{"compound": "gaseous SiH2(thf)", "system": "name: dihydrido(tetrahydrofuran)silicon", "method": "ωB97M-V//ωB97X-D3(BJ)", "remark": "not checked against measurements", "vertical ionization energy [eV]": 7.40, "adiabatic ionization energy [eV]": 6.64, "adiabatic electron affinity (the anion is in loosely held pieces) [eV]": 0.33, "anion vertical detachment energy (the anion is in loosely held pieces) [eV]": 1.24}
{"compound": "amorphous phase of In-Ga-Zn-O with 2:1:1 cation stoichiometry", "system": "O atom (bonded to 2 In and 1 Ga; 2.94 Å from the defect) at interstitial H (charge -1; as a hydroxyl; nearest metals Ga at 2.4 Å, In at 2.5 Å, In at 2.6 Å, Zn at 2.7 Å and In at 3.0 Å)", "method": "LAK on r²SCAN geometries", "remark": "such values missed their lab check; a learned potential made the glass; it may ionize in a larger cell; metals trap two of the electrons, and in HSE06 such forms are almost never as stable as charge +1", "quadrupole coupling C_Q of ¹⁷O [MHz]": 4.38}